Compound  Space group  System  Method  Remark  Result
rhombohedral AlBiO<sub>3</sub>  -  -  DFT (PBEsol)  -  mean electronic relative permittivity 6.206; long-wavelength refractive index (mean over directions) 2.491; birefringence (extraordinary less ordinary index) -0.062
Mg<sub>6</sub>SiAl  #123  -  M06-SX  doubtful: the k-mesh, or the interpolation on it, may be too coarse  density of states within about 0.2 eV of the Fermi level 0.323 states/eV per atom
AlCo<sub>3</sub>Zr<sub>2</sub>  #166  -  vdW-DF-cx  -  density of states within about 0.4 eV of the Fermi level 1.025 states/eV per atom
Zn2GeSiSb3P  P1  -  DFT-LDA  -  volume 24.8 Å³ per atom
Mn<sub>2</sub>Sr<sub>3</sub>O<sub>8</sub>  #166  -  HSE06 hybrid DFT  -  net moment 0.31 μB per atom
Sc4NbV3Si4  I-42m  -  SevenNet-l3i5 (machine-learned potential)  -  energy of formation -0.66 eV per atom
TiZrCa<sub>2</sub>O<sub>6</sub>  #12  -  rigid-ion Morse (force field)  -  shear modulus (Hill average) 91.15 GPa; Young's modulus (Hill average) 234.7 GPa; Poisson's ratio (Hill average) 0.288; longitudinal speed of sound in a polycrystal 8.451 km/s; transverse speed of sound in a polycrystal 4.615 km/s; elastic Debye temperature 665.0 K
CuRh<sub>3</sub>  #123  -  r2SCAN+rVV10  -  density of states within about 0.2 eV of the Fermi level 0.976 states/eV per atom
SnSc<sub>6</sub>SiO<sub>2</sub>  #225  -  r2SCAN meta-GGA  -  density of states within about 0.4 eV of the Fermi level 0.893 states/eV per atom; highest zone-centre vibration of the computed cell 481.4 cm⁻¹; energy of mixing from Sc3SnO and Sc3SiO in the Pm-3m structure 12.16 meV/atom
At<sub>2</sub>Cl  #5  keeping the At<sub>2</sub>Br lattice  r2SCAN+D3(BJ)  without LO-TO splitting  top optical phonon 248 cm⁻¹
ZnSn<sub>2</sub>HgS<sub>4</sub>  #12  -  SOGGA  -  energy of formation -0.38 eV per atom
NaBiS2  Pm  -  DFT (PBEsol)  -  shear modulus (Hill average) 19.18 GPa; Young's modulus (Hill average) 49.25 GPa; Poisson's ratio (Hill average) 0.284; longitudinal speed of sound in a polycrystal 3.474 km/s; transverse speed of sound in a polycrystal 1.909 km/s
ScGaZnO4  R3m  +1.5% biaxial strain in the (0001) plane, other dimensions held  r2SCAN meta-GGA  -  mean distance to the nearest neighbour 1.981 Å; shortest distance from Zn to its first shell of neighbours 1.973 Å; longest distance from Zn to its first shell of neighbours 2.010 Å
SrLaRu  Cmcm  -  HSE06 hybrid DFT  -  volume 32.1 Å³ per atom
La2AgCuSi2  P-6m2  -  vdW-DF-cx  -  energy of formation -0.56 eV per atom
NiSbAs  #14  -  DFT (PBEsol)  -  density of states within about 0.4 eV of the Fermi level 0.403 states/eV per atom; shear modulus (Hill average) 48.85 GPa; Young's modulus (Hill average) 128.2 GPa; Poisson's ratio (Hill average) 0.312; longitudinal speed of sound in a polycrystal 4.806 km/s; transverse speed of sound in a polycrystal 2.511 km/s